DFT results

According to DFT (PBEsol), a (100)-oriented surface of Th2NSbO in I-4m2, no. 119 (10.0 Å film) has a surface energy of 1.47 J/m².
According to DFT (r2SCAN), the (110) surface of Au5Ag4Al in P4/mmm (8.3 Å film) (remark: doubtful) has a density of states within about 0.2 eV of the Fermi level of 0.234 states/eV per atom.
According to DFT (r2SCAN), neutral V_Ir (next to 6 Ir and 6 Ru) in Ru4Ir5 in I4/mmm, no. 139 (27-atom cell, Ru-rich) (remark: doubtful) has a formation energy of 2.58 eV.
According to DFT (PBEsol), As_C in Ge5Si2C in Cmm2, no. 35 (1 in 4) has a density of states within about 0.4 eV of the Fermi level of 0.169 states/eV per atom.
At the DFT (r2SCAN) level, Ga3Al3P4As2 in Pm shows a lattice constant a of 6.775 Å, a lattice constant b of 3.916 Å and a lattice constant c of 9.581 Å.
According to DFT (r2SCAN), Pb_Ge in stannite-type Cu2ZnGeTe4 (1 in 4) has a substitution energy of 0.02 eV.
According to DFT (r2SCAN), a slab cut parallel to the (010) plane of BeHg4Te5 (about 9 Å thick (on the ordered crystal's own axes)) has an electron affinity of 3.99 eV.
According to DFT (r2SCAN), a (101)-oriented surface of BaSr2Fe2O6 in I4/mmm, no. 139 (3.8 Å film) (remark: not the ground state) has a surface energy of 0.77 J/m².
At the hybrid DFT (HSE06) level, neutral V_Nb (next to 4 Nb and 4 Ru) in Nb3Ru in P4/mmm, no. 123 (32-atom cell, Ru-rich) (remark: doubtful: it includes the strain energy of another functional's geometry) shows a formation energy of 3.87 eV.
According to DFT (PBEsol), V4Co3Ru in Im-3m has a formation energy of -0.12 eV per atom.
According to vdW-DF2, the (010) surface of LaRuSi2 in P21/m (6.1 Å film) has a density of states within about 0.2 eV of the Fermi level of 0.637 states/eV per atom.
At the DFT (r2SCAN) level, TaS2 in P42/mnm shows a calculated band gap of 0.00 eV.
At the DFT (r2SCAN) level, neutral Sc_i in ScPd5S in P4/mmm, no. 123 (28-atom cell) shows a density of states within about 0.4 eV of the Fermi level of 0.362 states/eV per atom.
According to hybrid DFT (HSE06), a (110)-oriented surface of Ag2HgGeS2Se2 in Fmm2, no. 42 (14.4 Å film) has a surface energy of 0.38 J/m².
According to DFT (PBEsol), neutral Ta_Ru (next to 4 Ta and 4 Ti) in Ti3Ta2NbRu6 in P-3m1, no. 164 (36-atom cell, from the pure elements) has a formation energy of 0.26 eV.
According to DFT (PBEsol), Zr substituting for La (site 1 of 2) in La2TaNbO8 in P2 (1 in 4) has a net spin moment of the cell of 0.954 μB and a largest spin moment on one atom of 0.559 μB.
At the hybrid DFT (HSE06) level, a (010)-oriented surface of SnGe4C in Cm, no. 8 (3.8 Å film) (remark: doubtful: it includes the strain energy of another functional's geometry) shows a surface energy of 0.63 J/m².
At the DFT (PBEsol) level, NiAg3Cu2Al8 in Pm, no. 6 shows a formation energy of -0.12 eV per atom.
At the r2SCAN-L level, Hf3ZrTi2N4 in Cm, no. 8 (remark: doubtful: it includes the strain energy of another functional's geometry) shows an energy of mixing from Zr2TiN2 and Hf2TiN2 in the C2/m structure of -0.878 meV/atom.
At the PBEsol+DMFT level, LaRuIrP2 in I-4m2, no. 119 shows a largest lasting moment of a d shell in the paramagnet of 0.000 μB, a largest instantaneous moment of a d shell of 1.442 μB and a mass enhancement of the quasiparticles of 1.028.
According to DFT (PBEsol), a (11-20)-oriented surface of Ba2AuCuAs2 in P-6m2, no. 187 (6.6 Å film) has an ionization potential of 3.51 eV.
At the r2SCAN+SOC level, InGaS2 in C2/c, no. 15 shows a formation energy of -0.68 eV per atom.
At the mBEEF level, a (110)-oriented surface of La5Se4S in I4/mmm, no. 139 (9.0 Å film) (remark: doubtful: it includes the strain energy of another functional's geometry) shows a surface energy of 0.42 J/m².
At the Hartree-Fock level, neutral In_Ga (next to 1 In and 3 Se) in In2Ga2SeTe3 in P3m1, no. 156 (32-atom cell) shows a calculated widest gap near the Fermi level of 5.473 eV and a calculated gap between filled and empty levels of 5.473 eV.